Calculated properties

When the reaction AlCl* + 2 F* → AlF2Cl(g) at the added Al atom (originally bonded to 5 F) on AlF3/α-AlF3(01-12) with one AlF3 unit added (1.92 nm² cell) is calculated with HSE06-D3(BJ)//r²SCAN+rVV10 (remark: not checked against measurements), the energy change on desorption of the etch product is 3.12 eV.
We ran RPBE//r²SCAN+rVV10 on the reaction Zn(tfac)* + F* → Zn vacancy + ZnF(tfac)(g) (tfac = trifluoroacetylacetonate) at a top Zn atom (originally bonded to 4 F and 1 O) on surface-fluorinated wurtzite ZnO(10-10), θ(F) = 11.9 nm⁻² (1.34 nm² cell) (remark: not checked against measurements; the surface is metastable, as it has a lower form) and found that its energy change on desorption of the etch product is 0.16 eV.